| crystal | symmetry | theory | remark | E_form [eV per atom] |
|---|---|---|---|---|
| GeSi2C2Sn | P3m1 | DFT-PBE | doubtful: it includes the strain energy of another functional's geometry | 0.41 |